Task: estimate the r2SCAN molecular dynamics result for the recoil ejection of C from the surface of bare TaC(100) (kick along the outward normal to the C atom, which has 5 C-Ta bonds to the surface and is outermost, 0.79 nm² cell at 0 K, one trajectory after a recoil of 9.255 eV).
Answer: attractive force drawing C back to the surface after 51.16 fs 0.58 eV/Å and attractive force drawing C back to the surface after 66.25 fs 0.29 eV/Å